DFT results

Calculations on iPrOH adsorbed on amorphous SiO2 with 4.1 OH per nm² (coverage 0.69 per nm², intact) with r2SCAN+rVV10 (remark: one small patch, and a learned potential made the glass; the surface is metastable, as it has a lower form) yield a shortest H···O hydrogen-bond distance (surface O-H donor) of 1.59 Å, a maximum change in C–O bond length upon adsorption of 0.018 Å and a maximum change in O–H bond length upon adsorption of 0.011 Å.